According to B3LYP-D4/C-PCM with 12 explicit outer waters, [Ir(OH)<sub>2</sub>(H<sub>2</sub>O)<sub>4</sub>]²⁺(aq) (octahedral, S = 1/2) has an Ir–O(H) bond length (avg.) of 1.935 angstrom, a ⟨r(Ir–OH2)⟩ of 2.062 angstrom, an average number of HBs donated to the outer solvating waters of 9.3 and an average number of H-bonds accepted from outer-shell waters of 3.7.